orthorhombic CaHSeI (Pmn21, no. 31); G0W0 with spin-orbit coupling; calculated band gap: 5.82 eV